When monoclinic CH5NaO6P2 (space group P2_1/c, #14) is calculated with r2SCAN+rVV10 shifted to the HSE06 gap, the direct-transition absorption onset at α = 1 × 10⁴ cm⁻¹ is 8.16 eV, the calculated energy difference ΔE (absorption onset minus band gap) is 0.37 eV, the direct-transition absorption onset at α = 10 × 10⁴ cm⁻¹ is 9.05 eV, the direct contribution to the absorption coefficient at 589 nm is 0.00 per μm and the maximum theoretical PV efficiency for a 0.5-micrometer-thick absorber (direct absorption only) is 0.0 %.